Calculations on Fr₂NaGaCl₃F₃ in Fmm2, no. 42 with r2SCANh (remark: doubtful: it includes the strain energy of another functional's geometry) yield a ΔH_mix relative to Fr₂NaGaF₆ (Fm-3m) and Fr₂NaGaCl₆ (Fm-3m) of 58.82 meV per atom.